With r2SCAN+rVV10, we obtain for Ni₆MgGe₆ (space group P6/mmm, #191) an energy of formation of -0.2 eV per atom.

Calculations on Al₃Sc₉O₂ (space group P3̄m1, #164) with r2SCAN yield an energy of formation of -1.2 eV per atom.